MgAgCsTe2 (#119), +1.5% [100] uniaxial strain
functional: r2SCAN
lowest optical phonon frequency at Γ (imaginary shown as negative): 41.69 1/cm
ε∞ (isotropic average): 5.365
static refractive index n(0) averaged over directions: 2.316

Sn2ZrHfS8 (#12)
functional: MACE-MPA-0 (machine-learned potential)
lowest optical phonon frequency at Γ (imaginary shown as negative): 48.41 1/cm

beta-beryllium monoxide, +3% [100] uniaxial strain
functional: r2SCAN
lowest optical phonon frequency at Γ (imaginary shown as negative): 197.9 1/cm
ε∞ (isotropic average): 2.882
static refractive index n(0) averaged over directions: 1.698
experiment: unstrained BeO (P63mc): electronic permittivity 2.9 (square of refractive index), refractive index 1.718 (powder, fired at 1700 C)

SnMgK2S4 (#121)
functional: r2SCAN+D3(BJ)-ATM
lowest optical phonon frequency at Γ (imaginary shown as negative): 90.30 1/cm
ε∞ (isotropic average): 4.214
static refractive index n(0) averaged over directions: 2.053
double refraction (ne − no): 0.147

magnesium monosulfide (MgS) (#160)
functional: r2SCAN
remark: doubtful: two programs disagree under PBEsol
lowest optical phonon frequency at Γ (imaginary shown as negative): 79.23 1/cm

Sc6Mg2O (#225)
functional: PBEsol+U
lowest optical phonon frequency at Γ (imaginary shown as negative): 59.41 1/cm

Ga2BSb3 (Imm2)
functional: PET-MAD-S 1.6 (machine-learned potential)
lowest optical phonon frequency at Γ (imaginary shown as negative): 69.71 1/cm
average lattice thermal conductivity at room temperature: 35.86 W/m-K
directionally averaged lattice thermal conductivity at room temperature without isotope scattering: 36.67 W/m-K

ZrSn2O6 (P-31m), on the lattice of ZrGe2O6
functional: r2SCAN
lowest optical phonon frequency at Γ (imaginary shown as negative): 72.45 1/cm